{"formula": "hydroxylated anatase TiO₂(001) with 4.7×10¹⁴ cm⁻² terminal OH groups", "case": "reaction OH* + H2S → SH* + H2O (surface group's replacement), cell cross-section 1.28 nm² parallel to the surface", "xc": "r2SCAN+rVV10", "product-state bond length of the newly formed Ti–S bond [Å]": 2.29}
{"formula": "interstitial Cl in a stack of monoclinic HfO₂(001) sandwiched between Ti₃AlC(001) electrodes", "case": "interface 1, 1.9 Å from the electrode's surface plane, 7.5×10¹³ /cm²", "xc": "r2SCAN", "remark": "one site in one model; another form of the defect shifts it differently; only its sign was checked against measurements", "change in the barrier to electrons at the gate electrode (positive when the effective work function goes up) [eV]": -0.04}
{"formula": "gaseous Zn(NiPr2)", "case": "name: (diisopropylamido)zinc", "xc": "binary-encounter-Bethe (BEB) theory on Hartree-Fock orbitals with an ωB97M-V threshold", "remark": "not checked against measurements", "Maxwellian electron-impact ionization rate coefficient at T_e = 2 eV [m³/s]": 1.1e-15, "Maxwellian electron-impact ionization rate coefficient at T_e = 3 eV [m³/s]": 6.1e-15}
{"formula": "OsAl", "sg": "Pm-3m", "case": "Sc on Os's site", "xc": "PBEsol on r2SCAN geometries", "remark": "not checked against measurements", "solution energy of Sc relative to bulk Sc and bulk Os [eV]": 0.08}
{"formula": "SiO₂/Si₃N₄ stack", "case": "N atom (bonded to 3 Si at 1.66 to 1.80 Å; 2.6 Å from the defect's centre; 4.0 Å into the amorphous Si3N4 from the interface) at interstitial O (charge -2; 3.2 Å into the amorphous Si3N4 from the interface) in a stack", "xc": "r2SCAN ΔSCF on HSE06 geometries", "remark": "atoms' shifts narrowly missed their lab check; one small model of the interface; not converged with the cell's size", "N 1s core-level shift relative to the same atom in the defect-free structure [eV]": -1.20}
{"formula": "*CH₃CH₂OH → *CH₃CH₂O + *H on PF₃*-precovered Ir(111), 2.9 PF₃* nm⁻²", "case": "1.03 nm² of surface per periodic cell", "xc": "harmonic transition-state theory on optB88-vdW//rev-vdW-DF2", "remark": "the same calculation in rev-vdW-DF2 missed its lab check on clean surfaces' barriers", "log10(k_f/s⁻¹) at 200 °C": 6.8, "log10(k_f/s⁻¹) at 300 °C": 7.8, "log10(k_f/s⁻¹) at 400 °C": 8.5, "log10 of the site-normalized backward rate constant in s⁻¹ at unit coverages, 300 °C": 8.8}
{"formula": "MoP", "sg": "P-6m2", "case": "Bi on P's site", "xc": "PBEsol on r2SCAN geometries", "remark": "not checked against measurements", "solution energy of Bi relative to bulk Bi and bulk P [eV]": 4.65}
{"formula": "InSb(110) surface without adsorbates", "case": "reaction SiH4(g) → SiH3* + H* (dissociative adsorption; SiH3 goes to the Sb atom and H to the In atom) at two bonded surface atoms (bare In and bare Sb), cell cross-section 1.80 nm² parallel to the surface", "xc": "r2SCAN+rVV10", "remark": "this method missed its lab check on barriers", "E_a from the adsorbed state [eV]": 1.30, "ΔE_TS with reactants at infinite separation as reference [eV]": 1.00, "barrier for the reverse reaction [eV]": 0.32, "overall reaction barrier, maximum energy rise from any state to a subsequent state [eV]": 1.30}
{"formula": "HfSiO₄", "sg": "I4₁/amd", "case": "Si_Hf–B_Si, charge -1, atom: B with 4 O at 1.45 to 1.57 Å, part of the defect", "xc": "r2SCAN", "B Bader charge q (ground state) [e]": 2.38}
{"formula": "slab model of the monoclinic Hf₀.₅Zr₀.₅O₂ (1̄11) surface (P21/c, free-standing, 6 cation layers)", "case": "Hf and Zr in alternating planes, unpassivated surfaces, 2 Sm replacing Hf and 1 O vacancy per 44-Å² cell, dopants centrally placed", "xc": "r2SCAN on r2SCAN+rVV10 geometries", "remark": "not checked against measurements", "solution energy of samarium for host + bixbyite Sm₂O₃ → Sm-doped host + monoclinic HfO₂ [eV per Sm]": 0.821, "magnitude of the dopant-induced change in the vacuum potential step across the slab [eV]": 0.54}
{"formula": "ZB GaAs", "case": "N_As–Ga_As, charge +1, spin 1/2, about C1 symmetry, nucleus: As with 4 Ga at 2.45 to 2.47 Å, 3.83 Å from the atom with the most spin", "xc": "HSE06", "remark": "the isotropic part lacks core polarization; in a test radical the isotropic part was over 25% off the all-electron value", "⁷⁵As A-tensor principal value closest to zero [MHz]": 9.70, "⁷⁵As principal hyperfine coupling constant of intermediate magnitude [MHz]": 13.3, "largest-magnitude principal value of the ⁷⁵As hyperfine tensor [MHz]": 64.2}
{"formula": "Ge-I", "case": "Cᵢ defect, at the measured lattice, charge +1, spin 1/2, about C2v symmetry, nucleus: Ge with 4 Ge at 2.39 to 2.45 Å, 3.53 Å from the atom with the most spin, mean of 2 alike", "xc": "DD-PBE0 on HSE06 geometries", "∫(ρ↑ − ρ↓) dV over the atom's Voronoi cell [electrons]": 0.039}